With rev-vdW-DF2 in Quantum ESPRESSO on VASP's geometries, we obtain for the WSSe/WSe$_2$ heterobilayer with AbA BcB stacking (top layer Se-W-S from the bottom up) (atomic planes listed from the bottom, A/B/C for anions, layers strained to share one in-plane unit cell) (remark: not checked against measurements; a Janus layer's step is sensitive to this code's pseudopotentials) a change in electrostatic potential from the bottom vacuum to the top vacuum of -684.5 mV. With HSE06-D3(BJ)//r2SCAN+rVV10, we obtain for the reaction C3H9OSi* + H2O → C3H10OSi + OH* at a full inhibitor layer of (dimethylamino)trimethylsilane (bound by SiMe3(NMe2) + H* → SiC3H9* + C2H7N; 2.5 per nm²) on amorphous HfO$_2$ with 6.7 OH per 100 Å² of surface (surface cell area 1.19 nm²) (remark: r2SCAN+rVV10 missed its lab check on layers' densities and losses; one patch of a glass that a learned potential made) a transition-state energy relative to the adsorbed state of 1.09 eV, a TS energy relative to separated reactants of 0.21 eV, a ΔE, separated reactants → adsorbed products of -0.12 eV, a reaction energy including product desorption, relative to the separated reactants of 0.62 eV and a by-product desorption energy of 0.74 eV. Calculations on the P21/c monoclinic phase of HfO$_2$ with Ca dopants at 3.12% of cation sites and charge-neutralizing O vacancies at 1.56% of sites (-1% biaxial strain relative to the polar phase's (001) plane, lowest-energy orientation for this phase, one Hf$_{31}$CaO$_{63}$ SQS cell) with r2SCAN+rVV10 (remark: not checked against measurements) yield a direction-averaged clamped-strain static permittivity of 16.6, a static relative permittivity perpendicular to the film plane, strain held fixed, long axis along the normal and twofold axis lying in the plane of 14.4, a mean optical dielectric constant of 4.55, a smallest eigenvalue of the static ε$_r$ tensor at zero strain change of 14.0, an intermediate principal static dielectric constant at constant strain of 17.7 and a highest principal static k value at fixed strain of 18.3. With LAK on r2SCAN geometries, we obtain for a Zn atom (bonded to 4 O; 3.23 Å from the defect) at an O vacancy holding one H (charge -1; as H on metal; the missing O was bonded to 4 Zn; nearest metals Zn at 1.8 Å, Zn at 1.9 Å, Zn at 2.4 Å, Zn at 2.6 Å and Zn at 3.2 Å) in amorphous In-Zn oxide (In:Zn = 1:5) (remark: such values missed their lab check; a learned potential made the glass; it may ionize in a larger cell; metals trap two of the electrons, and in HSE06 such forms are almost never as stable as charge +1) a C_Q(⁶⁷Zn) of 21.1 MHz. With r2SCAN+rVV10//rev-vdW-DF2, we obtain for WO$_2$F/W(110) (remark: the same calculation in rev-vdW-DF2 missed its lab check on binding energies) an adsorption Gibbs free energy ΔG$_{ads}$(T, p) at T = 200 °C and p = 10 Pa, harmonic approximation of -4.21 eV, an adsorption Gibbs free energy ΔG$_{ads}$(T, p) at T = 300 °C and p = 10 Pa, harmonic approximation of -3.91 eV and an adsorption Gibbs free energy ΔG$_{ads}$(T, p) at T = 400 °C and p = 10 Pa, harmonic approximation of -3.62 eV. Calculations on the gas-phase protolysis Ru(EtCp)2 + N2H4 → Ru(NH2NH)(EtCp) + EtCpH (EtCpH: 1-ethylcyclopentadiene) with transition-state theory with Eckart tunneling on PBE0-D3(BJ)//ωB97X-D3(BJ) (remark: the same calculation in ωB97M-V missed its lab check on rates; part of the path wasn't followed, so the barrier may be higher) yield a log10 rate constant (cm3 molecule-1 s-1, 100 °C, high-P limit) of -40.8, a log10 rate constant (cm3 molecule-1 s-1, 200 °C, high-P limit) of -35.3, a log10 rate constant (cm3 molecule-1 s-1, 300 °C, high-P limit) of -31.7 and a log10 rate constant (cm3 molecule-1 s-1, 400 °C, high-P limit) of -29.1. With DD-PBE0, we obtain for substitutional N on the O site in amorphous In-Ga-O (In:Ga = 3:1) (on a fourfold-coordinated O site with In neighbors at 2.15, 2.16, 2.17 and 2.21 Å in the defect-free host) (remark: a learned potential made the glass; not checked against measurements, and a related check on crystals missed; a single hole may be bound too weakly; one site in one model) a (0/-) acceptor level below the conduction band of 1.54 eV and a (0/-) acceptor level above the valence band of 1.41 eV. Calculations on a slab of Pca2_1 Hf$_{0.5}$Zr$_{0.5}$O$_2$(001) in contact on both sides with the (001) surface of short-circuited molybdenum electrodes (8 cation planes thick, ordered alloy, bcc Mo strained to fit the film, abrupt single-domain model, polarization counted from cubic fluorite, at the interface that the polarization points away from) with r2SCAN+rVV10 (remark: not checked against measurements; the electrode is strained by up to 5.6%) yield an areal density of Zr(film)–Mo(electrode) contacts of 7.6 per nm², a d$_{min}$(Zr_film–Mo_electrode) of 3.04 Å and an avg. contact length, film Zr to electrode Mo of 3.28 Å. With r2SCAN-D4//ωB97X-D3(BJ), we obtain for the gas-phase dissociative ionization e⁻ + Hhfac → CF3CCHC(O)CF3 + OH⁺ + 2 e⁻ (parent molecule: hexafluoroacetylacetone (enol)) a 0 K thermochemical threshold energy of 18.07 eV. Calculations on the gas-phase dissociative ionization e⁻ + SnH2(PH3) → SnH(PH3)⁺ + H + 2 e⁻ with PBE0-D3(BJ)//ωB97X-D3(BJ) (remark: not checked against measurements) yield a 0 K thermochemical threshold energy of 9.02 eV. With rev-vdW-DF2, we obtain for Se-substitutional P in freestanding ML InSe (remark: not checked against measurements) a formation energy when neutral (from black P and solid Se) of 1.85 eV. Calculations on a Zn atom (bonded to 4 O; 3.36 Å from the defect) at interstitial H (charge -1; as H on metal; nearest metals In at 1.9 Å, In at 2.1 Å, Ga at 3.1 Å, Ga at 3.1 Å and Zn at 3.4 Å) in amorphous InGaZnO4 of low density (5.24 g/cm³) with LAK on r2SCAN geometries (remark: such values missed their lab check; a learned potential made the glass; usually not the lowest form at this charge) yield a C_Q(⁶⁷Zn) of 26.0 MHz. With RPBE//rev-vdW-DF2, we obtain for the reaction CCHCHC* → CHCHC* + C* on Si/Ti-terminated C54-TiSi2(131) (axes a < b < c) (remark: not checked against measurements; the surface itself rearranges) a reaction energy for separately adsorbed reactants and products of 0.56 eV. With PBEsol ΔSCF on r2SCAN+rVV10 geometries, we obtain for an Al atom (bonded to C and 2 Cl, and to O of the surface) of intact adsorbed AlMeCl2 on hydroxylated α-Al$_2$O$_3$ (0001) facet with bridge-bonded OH at a surface concentration of 15.3/nm² (adsorbed at an areal density of 0.73/nm²) (remark: its lab check passed, but had no case like this) an Al 2p3/2 BE shift from the substrate signal of 1.23 eV. With r2SCAN + Boltzmann transport with a constant mean free path, we obtain for LaPdPb [P-62m] (r2SCAN-optimized geometry) (remark: not checked against measurements) a transverse orbital magnetoresistance Δρ/ρ at Bλ = 100 T nm (averaged over three axes) of 0.99 %, a transverse orbital magnetoresistance Δρ/ρ at Bλ = 1000 T nm (averaged over three axes) of 49 %, a longitudinal orbital MR (three-axis average, field × mean free path = 100 T nm) of 0.14 % and a longitudinal orbital MR (three-axis average, field × mean free path = 1000 T nm) of 2.7 %. With HSE06 ΔSCF on r2SCAN geometries, we obtain for an O atom (of a hydroxyl; neighbours Zn at 2.08 Å (which has 5 O), Zn at 2.15 Å (5 O), In at 2.32 Å (6 O); H at 0.966 Å; 0.97 Å from the defect) at interstitial H (charge +1; as a hydroxyl; nearest metals Zn at 2.5 Å, Zn at 2.5 Å, Zn at 2.5 Å, In at 2.6 Å and Zn at 3.1 Å) in amorphous In-Ga-Zn-O (In:Ga:Zn = 1:3:6) (remark: a learned potential made the glass; without the cell's charged background, about 0.2 eV higher per unit of positive charge) an oxygen 1s core-level binding energy minus its mean value in the film without defects of 1.24 eV. Calculations on a Zn atom (bonded to 4 O; 3.23 Å from the defect) at an O vacancy holding one H (charge +1; as H on metal; the missing O was bonded to 1 In and 2 Ga; nearest metals Ga at 2.1 Å, Ga at 2.4 Å, In at 2.7 Å, Zn at 3.2 Å and Zn at 3.2 Å) in amorphous In-Ga-Zn-O (In:Ga:Zn = 2:1:2) with r²SCAN (remark: such values missed their lab check; a learned potential made the glass) yield a C_Q(⁶⁷Zn) of -21.2 MHz and a quadrupole asymmetry parameter η of 0.29. With GGA-PBEsol, we obtain for randomly placed H atoms on N sites in W2N [I41/amd] (12.0 per 100 lattice sites, or 36% of the N sites) a closest H···H contact of 2.74 Å, a smallest separation between any hydrogen atom and its nearest nitrogen neighbour of 2.83 Å, a smallest separation between any hydrogen atom and its nearest tungsten neighbour of 1.96 Å, a closest N···N contact of 2.74 Å, a smallest separation between any nitrogen atom and its nearest tungsten neighbour of 2.04 Å and a closest W···W contact of 2.65 Å. With r2SCAN with HSE06 band edges, we obtain for interstitial P in Dy2O3 [Ia-3] (remark: a lower state may be missing; such peaks were too low in GaN) an emission maximum assuming radiative hole capture by a center of charge -1 of 2.36 eV. With HSE, we obtain for substitutional Re–Se vacancy complex, with Re at the Mo site, in freestanding monolayer 2H-MoSe$_2$ (remark: such values missed their lab check) a (+/0) donor level above the valence band of 0.47 eV, a (+/0) donor level below the conduction band of 1.50 eV, a (+1/0) charge transition level relative to the vacuum level of -5.25 eV, a (0/-) acceptor level above the valence band of 1.47 eV, a (0/-) acceptor level below the conduction band of 0.50 eV and a (0/-1) charge transition level relative to the vacuum level of -4.25 eV. With r²SCAN, we obtain for an In atom (bonded to 6 O at 2.06 to 2.58 Å) in amorphous In-Ga-Zn oxide (In:Ga:Zn = 3:1:2) (defect-free, quenched sample 7) (remark: such values missed their lab check, which had only other elements; a learned potential made the glass; the sign means little, as η is near 1) a ¹¹⁵In NMR quadrupolar coupling parameter C_Q of 293 MHz and a quadrupole asymmetry parameter η of 0.97. Calculations on an In atom (bonded to 5 O; 2.62 Å from the defect) at an O vacancy (charge +2; the missing O was bonded to 2 In and 1 Ga; nearest metals In at 2.2 Å, Ga at 2.3 Å, In at 2.6 Å, In at 3.0 Å and Ga at 3.4 Å) in amorphous In-Ga-Zn oxide (In:Ga:Zn = 3:2:1) with HSE06 on r2SCAN geometries (remark: such values missed their lab check, which had only other elements; a learned potential made the glass) yield a ¹¹⁵In NMR quadrupolar coupling parameter C_Q of -545 MHz. Calculations on a Zn atom (bonded to 4 O at 1.95 to 2.04 Å) in amorphous In-Zn-O with In:Zn = 1:1 (undefected host, quenched structure no. 4) with LAK on r2SCAN geometries (remark: such values missed their lab check; a learned potential made the glass) yield a C_Q(⁶⁷Zn) of 28.2 MHz. With r2SCAN-D4/SMD//B3LYP-D4 with no outer waters, we obtain for the aqueous conversion of [Zn(H2NSO3)(H2O)5]⁺ (octahedral, singlet, ligand bound by 1 amide N) to [Zn(H2NSO3)(H2O)4]⁺ (trigonal bipyramidal, singlet, ligand bound by 1 amide N) (balanced by liquid water; ligand, in any protonation state: sulfamate) (remark: not checked against measurements) a standard Gibbs energy difference (products − reactants) at 25 °C of 16.3 kJ mol⁻¹. Calculations on Pca2₁ HfO$_2$ with 3.12% Ti on the cation sites (no applied stress, one SQS realization with cell contents Hf$_{31}$TiO$_{64}$) with r2SCAN+rVV10 (remark: not checked against measurements) yield a B$_H$ of 223 GPa and a polycrystalline shear modulus in the Hill approximation of 120 GPa. Calculations on the point defect Ta$_\text{Y}$ in cubic yttrium(III) oxide (substitutional on Wyckoff site 24d with 6 oxygen atoms around it at a mean 2.28 Å, each species in equilibrium with its pure element) with rev-vdW-DF2 with HSE06 band edges (remark: not checked against measurements) yield a ΔH$_f$ (E$_F$ = E$_{VBM}$ + E$_g$/2) of 1.36 eV and an energetically most favorable charge state, Fermi level halfway between VBM and CBM of 2 e. With harmonic transition-state theory on rev-vdW-DF2, we obtain for the reaction Ir(CH2CCH2)(CO)3* → Ir(CO)3* + CH2CCH2* on Ir(111) (remark: this method missed its lab check on barriers; a lower path, on which other bonds change too, may exist) a log10(k$_f$/s⁻¹) at 200 °C of 3.7, a log10(k$_f$/s⁻¹) at 300 °C of 5.4, a log10(k$_f$/s⁻¹) at 400 °C of 6.6 and a log10 k$_b$ (s⁻¹ per site, unit coverages) at 300 °C of 3.3. With DD-r2SCAN, we obtain for the point defect Br$_\text{O}$ in α-quartz silicon dioxide [P3$_2$21] (total magnetization (μB): 1 for q = 0, 0 for q = -1) (remark: such barriers missed their lab check, and real ones can be far lower) a classical electron capture barrier at charge 0 from the configuration coordinate diagram of 0.34 eV and a nonradiative electron capture barrier in the Marcus approximation, charge state 0 before capture of 0.02 eV. With HSE, we obtain for the O$_\text{i}$-F$_\text{C}$ complex in 4H-carborundum (4H polytype, charge 0, spin 1/2, on the quasi-cubic site of C, about Cs symmetry, nucleus: Si with 1 F at 1.77 Å and 3 C at 1.84 to 1.85 Å, with the most spin, mean of 2 alike) (remark: probably depends on the cell's size) a Voronoi spin population of the atom of 0.142 electrons, an integrated s spin density inside the atomic PAW sphere of 0.006 electrons, a l = 1 component of the spin population in the atom's PAW sphere of 0.059 electrons and an atomic d spin population ρ$_d$ (PAW sphere) of 0.004 electrons. Calculations on the point defect W$_\text{Si}$ in TiSi (titanium monosilicide) [Pnma] with PBEsol + defect scattering theory (remark: not checked against measurements; only the initial slope, as a whole at.% may add far less) yield a direction-averaged residual resistivity per atomic percent in the dilute limit of 77.8 μΩ cm per at.%. With r2SCAN+rVV10, we obtain for the ligand transfer O* + TiF4 → O-TiF3* + F*, which hands F to a top Zn atom (originally bonded to 3 O) on pristine wurtzite ZnO(10-10) (1.34 nm² supercell) (remark: not checked against measurements; the ligand ends on another atom) a reaction energy with the separated reactants as the zero of energy of -2.43 eV. With r2SCAN+rVV10, we obtain for the reaction AsCl3(g) → AsCl2* + Cl* (dissociative adsorption) at two bonded surface atoms (bare Ge and bare Ge) on otherwise hydrogen-terminated Ge(110) surface (1.36 nm² supercell) a r(As-Ge), bond formed, in the product geometry of 2.50 Å and a r(Cl-Ge), bond formed, in the product geometry of 2.22 Å.